DFT results

* Mg₂GeSiP₄ in I4̄: AK13 hole mass (harmonic mean over directions) 0.504 m_e
* TlTeS in P1: WC hole mass (harmonic mean over directions) 0.150 m_e
* LuAuOSe in Cmme: rMS-RPBEl hole mass (harmonic mean over directions) 0.218 m_e
* Mg3MoAs4 in Pmn21: mBJ (remark: doubtful) hole mass (harmonic mean over directions) 0.762 m_e
* BaCdPt2O6 in Amm2: DFT-LDA (remark: doubtful) hole mass (harmonic mean over directions) 2.067 m_e
* Li₆AsSb in P6̄m2: DFT-LDA hole mass (harmonic mean over directions) 0.419 m_e
* CaRhO₆Br in P312: rMGGAC hole mass (harmonic mean over directions) 1.804 m_e
* Cs4Si2As3P in Cm: HSE hole mass (harmonic mean over directions) 0.766 m_e, shear modulus (Hill average) 8.65 GPa, Young's modulus (Hill average) 21.99 GPa, highest zone-centre vibration of the computed cell 457.6 cm⁻¹, energy of mixing from Cs2SiP2 and Cs2SiAs2 in the Ibam structure 1.132 meV/atom, Poisson's ratio (Hill average) 0.272
* CdSc₂SeTe₃ in P1: r²SCAN+D3(BJ)-ATM+SOC hole mass (harmonic mean over directions) 2.144 m_e
* HfPtO₄ in I4₁md: r²SCAN hole mass (harmonic mean over directions) 1.617 m_e
* FeRu₃Ga₁₂ in Amm2: r²SCAN hole mass (harmonic mean over directions) 0.403 m_e, highest zone-centre vibration of the computed cell 327.9 cm⁻¹, energy of mixing from FeGa3 and RuGa3 in the P42/mnm structure 4.603 meV/atom
* BaSr3Te4 in P4/mmm: GGA-PBEsol hole mass (harmonic mean over directions) 0.333 m_e